Computed values

PBE0-D3(BJ) on r2SCAN+rVV10 geometries predicts that the reaction Si-O + HCl → Si-Cl + H-O of one molecule with one Si-O bond in Si32C16O48H32 model of organosilicate glass (SiCOH) in which one bridge in four is CH2 (at one 1.63 Å bond picked as typical, with the attacked Si bonded to 3 O and 1 C, and the leaving O to 2 Si at an angle of 140° to the bond) (remark: the same calculation in r2SCAN+rVV10 missed its lab check on reaction energies; the glass is a bond-switching model; the attacked bond doesn't fully break) has an energy of the product minus that of the free molecule plus the empty glass of 1.03 eV.
RPBE//rev-vdW-DF2 predicts that the dissociation of cyclo[CH(SiH2)CHCHCHCH]* into cyclo[CH(SiH)CHCHCHCH]* and H* on the Si-terminated (112) surface of tetragonal MoSi2 (remark: not checked against measurements; the surface itself rearranges) has a reaction energy E_rxn, non-interacting separate adsorbates of -0.20 eV.
r2SCAN+rVV10//rev-vdW-DF2 predicts that scission of surface-bound CHCHC into surface-bound CHC and CH on Ni(111) (remark: not checked against measurements) has a reaction energy E_rxn, non-interacting separate adsorbates of -0.06 eV.
rev-vdW-DF2 gives the step in which adsorbed CH3OH and adsorbed F react to give adsorbed CH3O and adsorbed HF on Ir(111) (remark: not checked against measurements) a reaction energy E_rxn, non-interacting separate adsorbates of 0.24 eV.
r2SCAN+rVV10//rev-vdW-DF2 gives the elementary step Ni(CH2CHCH2)2* → Ni(CH2CHCH2)(CH2CHCH)* + H* at the Ni/Si-terminated (111) surface of NiSi (remark: this method puts whole depositions too far uphill) a reaction energy E_rxn, non-interacting separate adsorbates of -0.88 eV.
optB88-vdW//rev-vdW-DF2 predicts that CH3CHCHC_ads → CH2CHCHC_ads + H_ads on aluminum-terminated Al3Ti(110) (remark: not checked against measurements) has a reaction energy E_rxn, non-interacting separate adsorbates of 0.31 eV.
optB88-vdW//rev-vdW-DF2 gives the dissociation of CoO(acac)* into Co(acac)* and O* on Co(0001) (acac: acetylacetonate) (remark: this method puts whole depositions too far uphill) a reaction energy E_rxn, non-interacting separate adsorbates of 0.19 eV.
rev-vdW-DF2 gives CH3N(CH2)NH2* → CH3N(CH)NH2* + H* on Ru(0001) (remark: not checked against measurements) a reaction energy E_rxn, non-interacting separate adsorbates of -0.17 eV.
ωB97M-V//r2SCAN+rVV10 gives the reaction O-H* + O-Zr(NMe2)3* → (O)2Zr(NMe2)2* + HNMe2 (later ligand exchange; following O-H* + Zr(NMe2)4 → O-Zr(NMe2)3* + HNMe2; the grafted Zr is bonded to one O of the surface) on amorphous SiO2 with a surface OH concentration of 4.1 per nm² (1.45 nm² cell) (remark: not checked against measurements; may be largely strain; one patch of a glass that a learned potential made; other bonds change too) a ΔE to the non-interacting products (reaction energy) of -1.20 eV, a ΔE_rxn (adsorbed products, before desorption) of -1.86 eV and an E_des (product) of 0.66 eV.
rev-vdW-DF2 predicts that the elementary step SiH3I* → SiH2I* + H* at the Si/Ti-terminated (0001) surface of Ti5Si3 (remark: not checked against measurements; the program warned about an electronic state; an adsorbate has partly split) has a reaction energy E_rxn, non-interacting separate adsorbates of -1.11 eV.
RPBE//rev-vdW-DF2 gives O atom transfer from adsorbed HCO to the Al-terminated θ-CuAl2(001) surface, leaving CH* (remark: not checked against measurements) a reaction energy E_rxn, non-interacting separate adsorbates of -1.88 eV.
rev-vdW-DF2 gives the formation of Ta(NH2)* and (CH3)3CNH* from Ta((CH3)3CNH)(NH2)* on the N-terminated (10-11) facet of ε-phase TaN (remark: this method puts whole depositions too far uphill) a reaction energy E_rxn, non-interacting separate adsorbates of 0.05 eV.
optB88-vdW//rev-vdW-DF2 gives the dissociation step SiH(a) → H(a) + Si(a) on PtSi(011) (Si-terminated, b < a < c) (remark: not checked against measurements) a reaction energy E_rxn, non-interacting separate adsorbates of -0.29 eV.
r2SCAN+rVV10 gives the reaction SiH2Cl* + H* → SiH2* + HCl(g) (elimination from an adsorbed fragment; the group's Cl leaves with the other site's H, and its Si atom bonds to that site) at the two atoms of one dimer (Si-SiH2Cl and Si-H) on otherwise H-covered Si(001) with a (2×1) reconstruction (2.36 nm² cell) (remark: not checked against measurements) a ΔE to the non-interacting products (reaction energy) of 2.15 eV, a ΔE_rxn (adsorbed products, before desorption) of 1.91 eV and an E_des (product) of 0.25 eV.
rev-vdW-DF2 gives Mo(c-CCHCHCHCH)(CH2CHCH2)(CO)2* → Mo(CH2CHCH2)(CO)2* + c-CCHCHCHCH* on Mo(110) (remark: this method puts whole depositions too far uphill) a reaction energy E_rxn, non-interacting separate adsorbates of -0.18 eV.
rev-vdW-DF2 predicts that Al(CH3)3* → Al(CH3)2* + CH3* on Al/Rh-terminated RhAl(110) (remark: this method puts whole depositions too far uphill) has a reaction energy E_rxn, non-interacting separate adsorbates of -0.13 eV.
r2SCAN+rVV10 gives the reaction SiMe3(NMe2) → SiMe3* + NMe2* (with further changes of bonds; SiMe3(NMe2) = (dimethylamino)trimethylsilane) on OH-terminated amorphous HfO2 (6.7 OH nm⁻²) (1.19 nm² cell) (remark: not checked against measurements; one patch of a glass that a learned potential made; other bonds change too) a reaction energy with the products still adsorbed and the surface annealed, referenced to the separated reactants of -1.41 eV.
RPBE//r2SCAN+rVV10 predicts that the reaction Cl* + H* → HCl(g) (recombinative desorption) at neighbouring atoms of two dimers in one row (Si-Cl and Si-H) on otherwise clean Si(001)-2×1 in which the first atom's dimer partner is one P atom (2.36 nm² cell) (remark: not checked against measurements) has a ΔE to the non-interacting products (reaction energy) of 2.43 eV.
RPBE//rev-vdW-DF2 predicts that the reaction Ti(CH3CH(CH3)O)3* → Ti(CH3CH(CH3)O)2* + CH3CH(CH3)O* on Si-terminated C49-TiSi2(021) (axes a < c < b) (remark: this method puts whole depositions too far uphill; the surface itself rearranges) has a reaction energy E_rxn, non-interacting separate adsorbates of -0.32 eV.
rev-vdW-DF2 predicts that the step in which adsorbed CH3C(O)2CHC(CH3)O and adsorbed O react to give adsorbed CH3C(O)2CHC(CH2)O and adsorbed OH on Rh(211) (remark: not checked against measurements) has a reaction energy E_rxn, non-interacting separate adsorbates of -0.60 eV.
r2SCAN+rVV10//rev-vdW-DF2 predicts that the reaction HCN* → CN* + H* on Si-terminated tetragonal WSi2(112) (remark: not checked against measurements; the surface itself rearranges) has a reaction energy E_rxn, non-interacting separate adsorbates of 0.04 eV.
r2SCAN+rVV10 gives the reaction [C2H3O2]* + MoF6 → F* + [C2H3O2]MoF5* at a full inhibitor layer of acetic acid (bound by AcOH + OH* → C2H3O2* + H2O; 5.4 per nm²) on amorphous Al2O3 with 7.2 OH per nm² (1.11 nm² cell) (remark: not checked against measurements; one patch of a glass that a learned potential made; other bonds change too; the reference layer relaxed to a lower form; the slab has a lower form) an E(adsorbed products) − E(separated reactants) of 1.15 eV.
r2SCAN+rVV10 gives the reaction AcOH → OAc* + H* (by O-H scission; AcOH = acetic acid) on a-MoO3 with 4.1 OH/nm² (Mo native oxide model) (1.46 nm² cell) (remark: not checked against measurements; one patch of a glass that a learned potential made) an E(adsorbed products) − E(separated reactants) of -0.59 eV.
rev-vdW-DF2 gives CH3CH2CH2CH_ads → CH3CH2CH2C_ads + H_ads on silicon-terminated NbSi2(10-12) (remark: not checked against measurements) a reaction energy E_rxn, non-interacting separate adsorbates of -0.21 eV.